- Pb on N-terminated diamond(111): r2SCAN with HSE06 band edges (remark: this method failed its lab check) ΦBn 0.62 eV, ΦBp 4.68 eV